Calculated properties

At the DFT-r2SCAN level, an isolated sheet of B1 N1 (-2.4% uniaxial strain along a shortest lattice vector) shows a strain energy of 14.72 meV atom⁻¹ and an in-plane uniaxial stress (+ tensile, − compressive) of -7.371 N/m.